Calculated properties

At the hybrid DFT (HSE06) level, the (110) surface of MgY2Sc [P4/mmm, #123] (5.0 Å film) (remark: doubtful: it includes the strain energy of another functional's geometry) shows a γ_surf of 0.93 J/m².